DFT results

tetragonal ordered In₀.₅Al₀.₅P [P-4m2, No. 115], H interstitial defect (Hᵢ), best-case growth conditions for incorporation, μ_H = -0.71 eV with the elemental standard state as zero by r2SCAN with HSE06 band edges (remark: a lower state may be missing; not checked against measurements) => formation energy in the +1 charge state with the Fermi level at the valence band maximum 0.85 eV, formation energy in the -1 charge state with the Fermi level at the valence band maximum 3.36 eV, E_form (E_F at midgap) 1.98 eV
initially bare TiN(100), with N replaced by 2 O at 8.4 per nm², recoil ejection of Ti from the surface, PKA: Ti with 4 Ti–O bonds to the surface, depth from topmost atom: 0.61 Å, direction: outward normal, cell: 0.71 nm², temperature: 0 K by r2SCAN molecular dynamics (remark: not checked against measurements; the free atom's calculated spin isn't the real one's; from the kinematics of one elastic head-on hit from behind, so not a sputtering threshold) => minimum He ion energy needed to transfer the threshold recoil energy 53.1 eV, minimum Ne ion energy needed to transfer the threshold recoil energy 18.1 eV, minimum Ar ion energy needed to transfer the threshold recoil energy 15.3 eV, minimum Kr ion energy needed to transfer the threshold recoil energy 16.4 eV, minimum Xe ion energy needed to transfer the threshold recoil energy 19.3 eV, electron energy E_e required to produce the threshold recoil in a head-on elastic collision 263 keV
polar o-HfO₂ co-doped with cation-site La (3.12%) and anion-site H (1.56%), no applied stress, one quasirandom Hf₃₁LaO₆₃H supercell, single-domain homogeneous reversal by way of the T phase (P4_2/nmc) by r2SCAN+rVV10 (remark: this method missed its lab check; real films switch at far lower fields) => E_c,int from the path's maximum slope, forward direction 18.8 MV/cm, intrinsic coercive field from the maximum slope of the switching path, backward 17.0 MV/cm
reaction Zr(CH3O)(MeCp)2(CH3)* + H* → Zr(MeCp)2(CH3)* + CH3OH* on Al-terminated D023-ZrAl3(110) by RPBE//rev-vdW-DF2 (remark: the saddle is only one stage's, and another may be higher; the barrier may be too low, as DFT didn't follow the whole path; DFT didn't follow the whole path) => activation barrier from reactants adsorbed at infinite separation 1.76 eV
cubic cobalt [Fm-3m, No. 225], Cu_Co-O_i pair, 108-site supercell, pair separation 3.05 Å, 3 common host neighbors, O coordinated by 6 Co by r²SCAN => μ(Cu) 0.03 μ_B, μ(O) 0.18 μ_B
H/Ge(001)-(2×1), H-covered everywhere but the reaction site, reaction Si2Cl6(g) → SiCl3* + SiCl3* (dissociative adsorption) at the two atoms of one dimer (bare Ge and bare Ge), slab model with a 2.56 nm² lateral cell by HSE06-D3(BJ)//r2SCAN+rVV10 with a ωB97M-V cluster correction (remark: not checked against measurements) => energy of adsorption before reaction, with negative values for bound states -0.76 eV
Q³ α-cristobalite SiO₂(101) surface (4.9 SiOH nm⁻²), band of the antisymmetric C-H stretch of CH3 bonded to O (6 modes per cell) at the reacting site after the step O-H* + Si(nPr)(OMe)3 → O-Si(OMe)3* + C3H8, computational cell 1.6 nm² in area by rev-vdW-DF2 (remark: such values missed their lab check in r2SCAN+rVV10; the product may have lower forms) => harmonic vibrational frequency (intensity-weighted average) 3022 cm^-1
initially bare Ir(100), after adsorbing 13.6 N per nm², 1.18 nm² cell by r2SCAN+rVV10 (remark: a rebuilt layer, which a real surface needn't reach) => Q_Bader (mean) of added N bound to 3 Ir -0.80 e, d_N-Ir (avg.), added N bound to 3 Ir 1.950 Å